Simulation summary

* a-InGaZnO (In:Ga:Zn = 1:4:1), O atom (bonded to 2 In and 2 Ga; 2.33 Å from the defect) at an O vacancy (charge +2; the missing O was bonded to 1 In and 2 Ga; nearest metals Ga at 2.4 Å, In at 2.5 Å, Ga at 2.9 Å, Ga at 2.9 Å and Ga at 3.3 Å): LAK on r²SCAN geometries (remark: such values missed their lab check; a learned potential made the glass) nuclear quadrupole coupling constant C_Q of ¹⁷O 2.20 MHz
* elemental silicon (Si) (Fd-3m), glide on (111) with slip vector 1/2[1-10], in the shuffle set, under 3% compressive strain along the plane's normal, counting the work against that constant stress: LDA on r²SCAN geometries (remark: not checked against measurements) γus (normal and lateral relaxation) 1276 mJ/m²
* wurtzite GaN with 16.7% Mg and 16.7% Ti on the cation sublattice, stress-free, one quasi-random Ga32Mg8Ti8N48 cell: DFT-r2SCAN (remark: the same calculation in HSE06 missed its lab check) calculated E_gap (counting any defect levels) 1.86 eV
* m-Hf0.5Zr0.5O2 (010) slab in vacuum (P21/c, 6 cation layers), Hf and Zr in alternate planes, with 1 × (O replaced by 2 Cl) on each face per 27 Å² cell: one-shot HSE06 on r²SCAN+rVV10 orbitals and geometries (remark: not checked against measurements; the k-mesh can miss a band edge) electron affinity (EA) from the bulk conduction band minimum, higher-vacuum-level face 3.85 eV, depth of the bulk conduction band minimum below vacuum on the lower-vacuum-level side 3.45 eV
* O vacancy near the amorphous HfO2/amorphous In3GaZn2O8 interface, 1.2 Å into the amorphous HfO2 from interface 2, total charge +2, reaction: H in the O vacancy + H on a nearby anion → the vacancy + H2: r²SCAN + harmonic transition-state theory (remark: one path at one site in one model; an end point may not be fully relaxed; may include a change elsewhere in the stack; only H's modes are counted; no tunnelling; not checked against measurements) reverse H/D kinetic isotope effect at 125 °C 1.9, reverse H/D kinetic isotope effect at 400 °C 1.8
* O3 on partially silylated alpha-cristobalite SiO2(101) with 2.4 OSiMe3 and 2.4 OH per nm², coverage 0.61 per nm², intact: HSE06-D3//r²SCAN+rVV10 (remark: not checked against measurements; one of several forms of this termination; at best metastable, as a reacted form is lower in r2SCAN+rVV10) adsorption energy, negative when adsorption is favourable -0.27 eV
* zinc-blende boron nitride, Ta atom occupying a B lattice site (Ta_B), in the growth that favours it most, with chemical potentials relative to the elements of -0.92 eV for Ta and -0.85 eV for B: r²SCAN with HSE06 band edges (remark: not converged with the cell's size; not checked against measurements) formation energy in the +2 charge state with the Fermi level at the valence band maximum 4.93 eV, formation energy in the +1 charge state with the Fermi level at the valence band maximum 7.60 eV, formation energy in the 0 charge state with the Fermi level at the valence band maximum 11.66 eV, formation energy in the -1 charge state with the Fermi level at the valence band maximum 17.95 eV, formation energy (EF = Eg/2) 10.50 eV
* gas-phase reaction AlMe2(OiPr) → AlHMe2 + Me2CO: transition-state theory on ωB97M(2)//PBE0-D3(BJ) (remark: not checked against measurements; the saddle lies below the separated products) log10 of the HPL rate constant k∞ in s⁻¹ at 200 °C -2.6, log10 of the HPL rate constant k∞ in s⁻¹ at 300 °C 0.2, log10 of the HPL rate constant k∞ in s⁻¹ at 400 °C 2.2
* gaseous OsI2, name: osmium diiodide: PBE0-D3(BJ)//ωB97X-D3(BJ) (remark: not checked against measurements; probably a little low, as the bonds to iodine come out too short) electron affinity (vertical) 2.76 eV, anion VDE 2.83 eV
* bare RuAl(110), surface Ru atom (bonded to 6 Al and 4 Ru, and to Si of the adsorbate; 0.1 Å above the adsorbate-free surface's top heavy atom; one of 2 alike) beside intact adsorbed SiF2, coverage 1.00 per nm²: RPBE ΔSCF on r²SCAN+rVV10 geometries (remark: its lab check passed, but had no case like this) EB(Ru 3d5/2) − EB(substrate Ru 3d5/2) 0.05 eV
* five-coordinate site of ScF3(100), reaction ScBr2* + F* → Sc vacancy + ScFBr2(g) at a top Sc atom (originally bonded to 5 F), 1.62 nm² cell: ωB97M-V//r²SCAN+rVV10 (remark: not checked against measurements; a state may be metastable; the vacancy's form may be peculiar to r2SCAN+rVV10) energy to desorb the etch product 5.71 eV
* dissociation of GeF2Cl into GeFCl and F in the gas phase: PBE0-D3(BJ)//ωB97X-D3(BJ) (remark: not checked against measurements) bond dissociation energy D_0 3.02 eV
* P42/nmc tetragonal HfO2, Ba on 3.12% of cation sites, compensating O vacancies on 1.56% of O sites, clamped to the polar phase's (001) plane at -2% biaxial strain, in its own lowest orientation, one quasi-random Hf31BaO63 cell: DFT (LDA) (remark: the same calculation in r2SCAN+rVV10 missed its lab check; the tetragonal cell is distorted, and is tetragonal only on average) ⟨ε^S⟩, static relative permittivity 29.1, strain-clamped static relative permittivity normal to the film, fourfold axis perpendicular to the film normal 27.4, smallest principal static relative permittivity, strain-clamped 25.2, middle principal static relative permittivity at fixed strain 26.5, largest eigenvalue of the static dielectric tensor at fixed strain 35.5
* non-crystalline InGaZnO4, In atom (bonded to 5 O; 3.92 Å from the defect) at interstitial H (charge +1; as a hydroxyl; nearest metals Zn at 2.2 Å, In at 2.5 Å, In at 2.6 Å, Ga at 2.6 Å and In at 2.7 Å): DFT-r2SCAN (remark: not checked against measurements; a learned potential made the glass; without the cell's charged background, about 0.2 eV higher per unit of positive charge; with the core hole its sign may differ) initial-state In 1s core-level shift (CLS) from the mean In binding energy in the defect-free film -0.11 eV, initial-state chemical shift of the In 1s XPS binding energy from the same atom's defect-free value 0.07 eV
* the Si vacancy on Si/Zr-terminated CrB-type ZrSi(111), ideal cut, lowest-energy termination: r²SCAN + transition-state theory with r²SCAN vibrations (remark: this method missed its lab check on pure metals' adatoms; uses lower magnetic states in which it wasn't relaxed) decimal logarithm of the defect diffusivity in cm²/s for surface migration across [1-10] at 300 °C -30.3, log10 of the mass-transfer surface diffusivity δs·Ds in cm^3/s across [1-10] at 100 °C, stoichiometric composition -83.0, log10 of the mass-transfer surface diffusivity δs·Ds in cm^3/s across [1-10] at 300 °C, stoichiometric composition -56.9, log10 of the mass-transfer surface diffusivity δs·Ds in cm^3/s across [1-10] at 400 °C, stoichiometric composition -49.7
* gaseous CH2CN⁺, singlet, cation of: cyanomethyl radical: ωB97X-D3(BJ) Hirshfeld charge of the CH2 group 0.70 e, Hirshfeld charge on the C atom not bonded to H 0.19 e, net atomic charge of nitrogen in the Hirshfeld scheme 0.10 e
* rutile titanium(IV) oxide, Al atom occupying a Ti lattice site (Al_Ti), charge -1, atom: Ti with 6 O at 1.92 to 2.06 Å, 3.5 Å from the defect: PBEsol ΔSCF on r²SCAN geometries (remark: such values missed their lab check, which had only other elements) EB(Ti 2p) − EB(Ti 2p, perfect crystal) -0.01 eV
* reaction Co(Me-amd)2(g) + Al(N(CH3)2)3(g) → CoAl(s) + 3 CH3NCH2(g) + 2 CH3CN(g) + C2H4(g) + 2 HCN(g) + 9/2 H2(g), Me-amd: N,N'-dimethylacetamidinate: rev-vdW-DF2 (remark: this method missed its lab check, putting depositions too far uphill) electronic energy change of the reaction, ΔE 8.08 eV, Gibbs reaction energy at 200 °C, all gases at 1 bar each -0.53 eV, Gibbs reaction energy at 300 °C, all gases at 1 bar each -2.01 eV, Gibbs reaction energy at 400 °C, all gases at 1 bar each -3.50 eV
* SiCl3⁻ formation from Ge(SiCl3)Cl3 by gas-phase DEA with loss of neutral GeCl3: B2GP-PLYP-D3(BJ)//ωB97X-D3(BJ) (remark: not checked against measurements) thermodynamic threshold (T = 0 K) 0.14 eV
* the reaction Al(iPr-amd)(CH3)* → Al(CH3)* + iPr-amd* on Al-terminated θ-CuAl2(001), iPr-amd: N,N'-diisopropylacetamidinate: harmonic transition-state theory on optB88-vdW//rev-vdW-DF2 (remark: the same calculation in rev-vdW-DF2 missed its lab check on barriers; the saddle has no imaginary mode on a rigid slab) log10 of the forward rate coefficient in s⁻¹ at 200 °C 3.2, log10 of the forward rate coefficient in s⁻¹ at 300 °C 4.9, log10 of the forward rate coefficient in s⁻¹ at 400 °C 6.1, base-10 logarithm of the per-site reverse rate constant in s⁻¹ at 300 °C and unit coverages 3.2
* otherwise clean Si(001)-2×1, reaction F* + H* → HF(g) (recombinative desorption) at the two atoms of one dimer (Si-F and Ge-H), 2.36 nm² cell: r²SCAN+rVV10 (remark: its k-points omit Γ, so the gap may be too wide) slab LUMO energy relative to vacuum after the reaction step (any gaseous product removed) -4.75 eV
* O vacancy with added Cl near the amorphous SiO2/amorphous InGaZnO4 interface (model 2), 5.7 Å into the amorphous SiO2 from interface 1: DFT-HSE06 (remark: one site in one model) net spin moment, q = +1 0.00 μB, d(Cl–Si), shortest bond of the Cl atom, q = +1 2.164 Å, Q(Cl) from IAO analysis, charge state +1 -0.11 e
* gaseous LiBr, name: lithium bromide: ωB97X-D3(BJ) ZPE 0.036 eV, vibrational wavenumber in the harmonic approximation 581 1/cm
* La2Au (Pnma), r2SCAN structure, axes b < a < c: r²SCAN + spin-orbit coupling + Boltzmann transport with a constant relaxation time (remark: the same calculation in r2SCAN missed its lab check on Hall coefficients for a constant mean free path; a component's sign depends on the scattering that is assumed; so anisotropic that a polycrystal's value can lie far from the mean) ordinary low-field Hall coefficient RH for B ∥ a at 295 K (negative for electrons) 5.22 ×10⁻¹⁰ m³/C, low-field ordinary Hall constant at 295 K for a field applied along the b direction (positive if hole-like) 8.63 ×10⁻¹⁰ m³/C, low-field ordinary RH (295 K, H ∥ c) 0.855 ×10⁻¹⁰ m³/C, ordinary ⟨RH⟩ (295 K, B → 0, orientation average) 4.90 ×10⁻¹⁰ m³/C
* EtOH adsorbed on hydroxylated monoclinic HfO2(-111), with 2.3 terminal OH and 2.3 bridging OH per nm², coverage 0.76 per nm², intact: rev-vdW-DF2//r²SCAN+rVV10 (remark: not checked against measurements) adsorption energy, negative when adsorption is favourable -1.31 eV
* transition state of the gas-phase protolysis WH2Cp2 + CH3OH → WH2(CH3O)Cp + CpH, singlet path: ωB97X-D3(BJ) r_H–C (forming bond) 1.35 Å, Mayer bond order of the forming H-C bond 0.53
* (10-10) slab in vacuum with 6 cation layers cleaved from bulk wurtzite ZnO (space group P6_3mc), at -2% biaxial strain, bare: one-shot HSE06 on r²SCAN+rVV10 orbitals and geometries (remark: not checked against measurements; the k-mesh can miss a band edge) average bulk-based EA of the two surfaces 4.75 eV
* CoCp(CO)2 adsorbed on bare Ru(0001), coverage 0.99 per nm², reacted: split into CoC6H5O (on Ru) and CO (on Ru), 1 Co-C bond opened: vdW-DF2 (remark: the same calculation in r2SCAN+rVV10 missed its lab check; other products may be lower) reactive adsorption energy from the gas (negative if exothermic) -2.48 eV
* free-standing ZrO2 slab (parent phase: tetragonal P42/nmc, orientation: (112), cation layers: 8), indexed on a 3.6 × 3.6 × 5.2 Å cell, bare: r²SCAN+rVV10 (remark: not checked against measurements; it may have no barrier to the lower form; only metastable) ⟨dM–O⟩ for surface μ_3-O 2.18 Å, mean Bader charge of 3-coordinate oxygen at the surface -1.31 e
* α-aluminum(III) oxide (R-3c), H-N pair (H_i–N_O), charge -1, spin 1/2, about C1 symmetry, nucleus: O with 4 Al at 1.87 to 1.98 Å and 1 H at 2.04 Å, 2.04 Å from the atom with the most spin, mean of 2 alike: PBEsol on HSE06 geometries (remark: this charge is never the stable one) ¹⁷O isotropic hyperfine coupling constant -37.1 MHz, electron–nuclear dipolar coupling constant T for ¹⁷O (A∥ = A_iso + 2T) -9.18 MHz, nuclear quadrupole coupling constant of ¹⁷O 2.12 MHz, atomic spin population (Voronoi partitioning) 0.053 electrons
* O interstitial in amorphous In-Ga-O (In:Ga = 1:1), at a site where it rests at charge 0 as a peroxide ion, with O bonded to Ga at 1.93 Å, and O bonded to Ga at 1.87 Å, Ga at 1.91 Å: HISS (remark: a learned potential made the glass; not checked against measurements, and a related check on crystals missed; one site in one model) Ec − ε(0/−2) 1.34 eV, ε(0/−2) − Ev 2.27 eV
* trisilicon tetranitride (Si3N4) (P6_3/m), β-Si3N4-type structure, in tension along [10-11], other stresses relaxed: DFT-PBEsol (remark: not checked against measurements; the crystal gives way abruptly) nominal tensile strain at the stress maximum 25 %